DFT results

Task: estimate the RPBE result for a Cl-on-O substitution (ClO) (2-fold site) in Al₂H₃P₃O₉ (P6₃/m) (on 1 of 18 sublattice sites).
Answer: net spin magnetisation per cell 1 μB and maximum atom-resolved spin moment 0.282 μB